First-principles data

compound & space group & theory & remark & energy of mixing ΔE$_{mix}$ (reference states: ScP and YP, both in space group Fm$\bar{3}$m) [meV per atom] \\
\hline
Y$_3$ScP$_4$ & Pm$\bar{3}$m, No. 221 & DFT-HSE06 & doubtful: it includes the strain energy of another functional's geometry & 37.02 \\